Simulation summary

At the r2SCAN meta-GGA level, VO2 (vanadium dioxide) (#63) (+0.75% equibiaxial strain in (001)) (remark: doubtful: the run may have ended in a false, metastable or unconverged electronic or spin state) shows an electronic DOS in a window of about ±0.4 eV centered on the Fermi energy of 0.410 states/eV per atom, an energy difference ΔE with respect to the unstrained lattice of 3.343 meV per atom and an average in-plane normal stress (+ tensile, − compressive) of 3.329 GPa. At the r2SCAN meta-GGA level, InAuNi2 (#131) shows an electronic DOS in a window of about ±0.4 eV centered on the Fermi energy of 0.618 states/eV per atom and a ΔE relative to the Fm-3m configuration of 40.98 meV per atom. At the r2SCAN meta-GGA level, Al2Co (#70) shows an electronic DOS in a window of about ±0.4 eV centered on the Fermi energy of 0.611 states/eV per atom. According to SCAN+rVV10, Y8AsP3Sb4 (#139) has an electronic DOS in a window of about ±0.4 eV centered on the Fermi energy of 0.101 states/eV per atom.